DFT results

r²SCAN predicts that polar Pca2₁ HfO2 with cation-site fractions of 6.25% Sr and 6.25% Mo (stress-free, single Hf28Sr2Mo2O64 special quasirandom structure, collective polarization reversal through the Pbcm intermediate with oxygen crossing the cation planes) (remark: not checked against measurements) has a ΔEsw (switching barrier) of 149.9 meV per formula unit, an E_reversed − E_initial (dopants fixed in place) of 4.3 meV per formula unit and a spontaneous polarization Ps (half the switched charge along c) of 71.0 μC cm⁻².